Formula & Space group & System & Functional & Remark & Result \\
\hline
Ga4Al2O9 (gallium aluminum oxide) & No. 165 & - & HSE06 hybrid DFT & - & theoretical minimum direct band gap 5.73 eV; theoretical band gap with SOC 5.58 eV; theoretical density 5.72 g/cc; E_hull (compound itself excluded from the hull) 27 meV atom⁻¹ \\
Ca2Mg2As2O & No. 139 & - & r²SCAN+rVV10 & - & magnetic moment per atom 0.00 Bohr magnetons per atom \\
RbCdHfF7 (rubidium cadmium hafnium fluoride) & No. 63 & - & HSE06 hybrid DFT & - & theoretical minimum direct band gap 7.44 eV \\
ordered Co3Ge0.5Si0.5 & No. 123 & isolated Mn solute atom & r2SCAN meta-GGA & - & lattice volume change per dissolved manganese atom 3.6 Å^3 \\
Ti8AlC4 (titanium aluminum carbide) & No. 194 & - & r2SCAN meta-GGA & - & bulk modulus K 144 GPa \\
(100)-oriented intermetallic Hf2Ir surface & No. 227 & - & r2SCAN meta-GGA & - & surface formation energy 2.04 J/m² \\
Zr4Ni2N (zirconium nickel nitride) & No. 227 & - & DFT (PBEsol) & - & formation energy -0.85 eV atom⁻¹ \\
CaMgF4 (calcium magnesium fluoride) & No. 15 & - & r2SCAN meta-GGA & - & bulk modulus K 85 GPa \\
Pt2ZnAl & P4/mmm & - & r2SCAN meta-GGA & - & shear modulus μ 77 GPa; Young's modulus 204 GPa \\
Co2CrIn Heusler alloy & - & - & r2SCAN meta-GGA & - & shear modulus μ 69 GPa; Young's modulus 176 GPa \\
Ti8ON3 & No. 65 & - & r2SCAN meta-GGA & - & formation energy -1.58 eV atom⁻¹ \\
(0001)-oriented Na2GeTeO6 surface & No. 163 & - & HSE06, as a correction to r²SCAN+rVV10 & - & ionisation energy (IE) of the most stable crystal face calculated with HSE06 5.91 eV; depth of the HSE06 conduction band minimum below the vacuum level 0.72 eV \\
Mg4VO5 (magnesium vanadium oxide) & No. 87 & - & r²SCAN+rVV10 & - & formation energy -2.88 eV atom⁻¹ \\
intermetallic IrGa3 & No. 194 & - & r2SCAN meta-GGA & - & magnetic moment per atom 0.00 Bohr magnetons per atom \\
(001)-oriented tetragonal SrMoO4 surface & - & - & r²SCAN+rVV10 & - & cation-site adsorption energy of CO relative to that of H2O 0.51 eV; adsorption energy of CO at a cation site -0.38 eV; adsorption energy of H2O at a cation site -0.89 eV \\
K4SnSe4 (potassium tin selenide) & No. 62 & - & r²SCAN+rVV10 & - & bulk modulus K 17 GPa \\
(1-10)-oriented Zn8Ge4Si4P15N surface & No. 1 & - & r2SCAN meta-GGA & may be polar & surface formation energy 1.01 J/m² \\
CaScO2Cl & No. 12 & - & TASK & - & theoretical Eg^dir − Eg (TASK) 0.00 eV \\
K2ZnI4 & P21/m & - & r2SCAN meta-GGA & - & magnetic moment per atom 0.00 Bohr magnetons per atom \\
Pb5Bi2Te8 (lead bismuth telluride) & No. 164 & - & HSE06 hybrid DFT & - & V/N 35.1 Å³ per atom \\
Ta3SiC2 & P63/mmc & - & r2SCAN meta-GGA & - & bulk modulus K 265 GPa \\
SrLaMgNbO6 & No. 7 & spin-unpolarized & r2SCAN meta-GGA & - & bulk modulus K 148 GPa \\
CuAuInAlSe4 & No. 82 & - & the study of doping limits (r²SCAN, against HSE06's band edges) & - & depth of the n-type pinning level below the bottom of the conduction band 0.71 eV; VBM-referenced Fermi energy at the hole-doping limit 0.12 eV \\
ScAlB4 (scandium aluminum boride) & No. 191 & - & r²SCAN+rVV10 & - & theoretical density 3.49 g/cc; E_hull (compound itself excluded from the hull) 54 meV atom⁻¹; E_coh 6.02 eV atom⁻¹; D(EF) 0.18 per eV per atom \\